Crystal & Symmetry & System & Method & Remark & Result \\
\hline
fluorite CaF2 & - & N(i) & DD-RSH-CAM & a lower state may be missing; this method missed its lab check on levels & 0–0 transition energy for hole capture starting from charge state 0 6.79 eV; reorganization energy for hole capture by the q = 0 defect 2.47 eV; PL peak position for radiative hole capture by the 0 charge state 4.32 eV; emission FWHM at 300 K for hole capture in charge state 0 1.02 eV \\
bare TiN(100) substrate compared with an amorphous Si3N4 substrate exposing 4.3 NH2 and 4.3 NH sites per nm² & - & initial uptake of RuO4 after the inhibitor benzotriazole (100 Pa; a full layer wherever it stays), at 10 Pa precursor & transition-state theory on r²SCAN+rVV10 (no better than guessing on published processes) & this method missed its lab check on sticking probabilities; first steps on ideal surfaces, not a film's selectivity; one patch of a glass that a learned potential made; the slab has a lower form; this approach missed its lab check on selectivity; uptake on Si3N4 may be too low; uptake on TiN(100) is rough & log₁₀ of the uptake-rate ratio of TiN(100) to Si3N4 at 150 °C 3.1; log₁₀ of the uptake-rate ratio of TiN(100) to Si3N4 at 250 °C 2.3; log₁₀ of the uptake-rate ratio of TiN(100) to Si3N4 at 350 °C 1.5 \\
hydroxylated monoclinic HfO2(-111) with 2.3×10¹⁴ terminal and 2.3×10¹⁴ bridging OH/cm² & - & etch step *Hf + *OH + HF(g) → *Hf-F + H2O(g) (HF turning OH into H2O), 1.31 nm² supercell & HSE06-D3(BJ)//r²SCAN+rVV10 & not checked against measurements; a barrierless path may exist; a better way to the gas may need less; a higher saddle may lie on the way; a lower path may exist; the saddle covers only a later part of the step & maximum energy climb along the path through desorption, from any state to a later one 1.17 eV \\
cubic C & Fd-3m, no. 227 & Se(C) & HSE06 & - & emission FWHM at 300 K for hole capture in charge state +1 0.60 eV \\
interstitial O in amorphous In-Ga-Zn oxide (In:Ga:Zn = 2:1:1) & - & at a site where it rests at charge 0 as a peroxide ion, with O bonded to In at 2.18 Å, Ga at 2.19 Å, In at 2.24 Å, and O bonded to In at 2.11 Å & HSE06 & a learned potential made the glass; not checked against measurements, and a related check on crystals missed; the RPA puts such levels lower in energy; one site in one model & transition level (0/2-) below Ec 0.79 eV \\
aqueous [Cu(CH2N5)2]⁻ ion & - & linear, singlet, ligand bound by 2 ring N; ligand, in any protonation state: 5-aminotetrazolate & ωB97M-V/SMD//B3LYP-D4 with no outer waters & - & Cu charge in Knizia's intrinsic atomic orbital scheme 0.65 e; mean intrinsic atomic orbital charge per 5-aminotetrazolate ligand -0.83 e; IAO partial charge of the most positively charged hydrogen atom 0.337 e \\
the gas-phase dissociative electron attachment e⁻ + MoOF3 → MoOF2 + F⁻ & - & - & PBE0-D3(BJ)//ωB97X-D3(BJ) & not checked against measurements & thermochemical threshold at 0 K 1.34 eV \\
SiHCl on Ni(111) & - & - & r²SCAN+rVV10//rev-vdW-DF2 & the same calculation in rev-vdW-DF2 missed its lab check; some starts fell apart, so it may be short-lived & ΔE_form with SiH4, HCl and H2 gases as the energy reference -2.19 eV \\